HISS predicts that tetragonal AuGaSe2 (space group P-4m2) has an electron band mass of 0.06 m_e.
r²SCAN gives orthorhombic RuIr3 (space group Pmmm) a D(E) averaged from about 0.2 eV below to about 0.2 eV above E_F of 0.919 states/eV per atom, a shear modulus (VRH average) of 245.1 GPa, a modulus of elasticity (Hill average) of 602.3 GPa, a VRH Poisson's ratio of 0.229, a polycrystalline P-wave velocity of 5.910 km/s and a transverse wave speed c_T in a polycrystalline solid of 3.505 km/s.